First-principles data

compound	space group	theory	formation energy [eV per atom]
SnGaV2	P4/mmm	r2SCAN	-0.07
V2TiO6	P41212	r²SCAN+U	-2.71
BeCN2	Pc	r2SCAN	-0.48
Mn4NbTi	P63mc	PBEsol	-0.21
Nb3N4	C2/m	r2SCAN	-1.15
NbNF2	Pbca	r²SCAN+rVV10	-2.44
YbSiBr6	P1	r²SCAN+rVV10	-1.39
RuFe2Mn	P4/mmm	r2SCAN	0.01
Nb2SnO7	P21/c	r²SCAN+rVV10	-2.64
PdFe3Ba2Ge4	P42/mcm	r2SCAN	-0.35
Mn4CN	P4122	r²SCAN+rVV10	-0.22
SrNiF6	R-3	r2SCAN	-2.71